When Y_Hf in the TiN(001)–m-HfO2(010)–TiN(001) capacitor stack with 3.7 surplus O per nm² (2.8 Å from the electrode's outer plane at interface 1, at a site bonded to 6 O, 9.4×10¹³ per cm²) is calculated with LAK (remark: one site in one model; not checked against measurements), the formation energy at the electrode's Fermi level against hcp Y and hcp Hf is -0.28 eV.